amorphous InGaZnO4 quenched at 270 K/ps, O vacancy (charge +1; the missing O was bonded to 1 In, 1 Ga and 2 Zn; nearest metals Ga at 1.6 Å, Zn at 2.1 Å, In at 2.3 Å, Zn at 2.7 Å and Ga at 3.4 Å) / LAK on r2SCAN geometries (remark: not checked against measurements; a learned potential made the glass; the structure isn't a minimum in HSE06; this form is never the stable one in HSE06) / rms EPR linewidth ΔB_rms (whole pattern, In, Ga and H hyperfine structure): 69.4 mT / residual In, Ga and H hyperfine-induced ESR width without the dominant nucleus (SD of the full spectrum about its centre): 3.9 mT / spin PR (fraction of the ~170-atom supercell): 0.044